Computed values

Within r²SCAN, Ba3CaTiWO9 (P63mc) is found to have a NLO coefficient d_powder of 0.83 pm/V, a max. d_SHG (all polarizations parallel) of 1.53 pm/V and a Miller's ratio of 0.029 pm/V.

tetragonal CaCu2SiSe4 (I-42m) was studied in r²SCAN, where its NLO coefficient d_powder equals 14.9 pm/V, its max. d_SHG (all polarizations parallel) equals 20.4 pm/V and its Miller's ratio equals 0.069 pm/V.

orthorhombic MgHg2Se2S (Cmc21) was studied in r²SCAN, where its NLO coefficient d_powder equals 30.0 pm/V, its max. d_SHG (all polarizations parallel) equals 47.7 pm/V and its Miller's ratio equals 0.123 pm/V.

tetragonal barium zirconium titanium oxide (Ba4ZrTi3O12) (I4mm) was studied in r²SCAN, where its NLO coefficient d_powder equals 6.76 pm/V, its max. d_SHG (all polarizations parallel) equals 8.10 pm/V and its Miller's ratio equals 0.086 pm/V.

ZnS (P3m1) was studied in r²SCAN, where its NLO coefficient d_powder equals 5.99 pm/V, its max. d_SHG (all polarizations parallel) equals 11.5 pm/V and its Miller's ratio equals 0.069 pm/V.

Within r²SCAN, tetragonal zinc gallium aluminum selenide (ZnGaAlSe4) (I-4) is found to have a NLO coefficient d_powder of 18.4 pm/V, a max. d_SHG (all polarizations parallel) of 25.1 pm/V and a Miller's ratio of 0.131 pm/V.

Within r²SCAN, orthorhombic zinc beryllium telluride (ZnBeTe2) (Pmn21) is found to have a NLO coefficient d_powder of 14.3 pm/V, a max. d_SHG (all polarizations parallel) of 32.6 pm/V and a Miller's ratio of 0.058 pm/V.

Within r²SCAN, rhombohedral magnesium gallium titanium oxide (MgGa2TiO6) (R3) is found to have a NLO coefficient d_powder of 4.31 pm/V, a max. d_SHG (all polarizations parallel) of 6.19 pm/V and a Miller's ratio of 0.111 pm/V.

Within r²SCAN, triclinic SeF (P1) is found to have a NLO coefficient d_powder of 25.5 pm/V, a max. d_SHG (all polarizations parallel) of 55.6 pm/V and a Miller's ratio of 0.570 pm/V.

Within r²SCAN, orthorhombic ordered Mg0.25Zn0.75O (Pmn21) is found to have a NLO coefficient d_powder of 4.73 pm/V, a max. d_SHG (all polarizations parallel) of 10.4 pm/V and a Miller's ratio of 0.221 pm/V.

Within r²SCAN, As2SO6 (P21212) is found to have a NLO coefficient d_powder of 0.89 pm/V, a max. d_SHG (all polarizations parallel) of 1.22 pm/V and a Miller's ratio of 0.076 pm/V.

tetragonal YCu2ScO2Se2 (P4mm) was studied in r²SCAN, where its NLO coefficient d_powder equals 25.6 pm/V, its max. d_SHG (all polarizations parallel) equals 30.2 pm/V and its Miller's ratio equals 0.080 pm/V.

triclinic GaPSe2S2 (P1) was studied in r²SCAN, where its NLO coefficient d_powder equals 32.8 pm/V, its max. d_SHG (all polarizations parallel) equals 64.1 pm/V and its Miller's ratio equals 0.260 pm/V.

triclinic copper gallium aluminum selenide (Cu4Ga3AlSe8) (P1) was studied in r²SCAN, where its NLO coefficient d_powder equals 39.3 pm/V, its max. d_SHG (all polarizations parallel) equals 54.8 pm/V and its Miller's ratio equals 0.084 pm/V.

Within r²SCAN, tetragonal Zn2GeSe4 (I-4) is found to have a NLO coefficient d_powder of 44.0 pm/V, a max. d_SHG (all polarizations parallel) of 60.2 pm/V and a Miller's ratio of 0.187 pm/V.

monoclinic barium copper fluoride (BaCu2F8) (C2) was studied in r²SCAN, where its NLO coefficient d_powder equals 8.71 pm/V, its max. d_SHG (all polarizations parallel) equals 20.4 pm/V and its Miller's ratio equals 0.555 pm/V.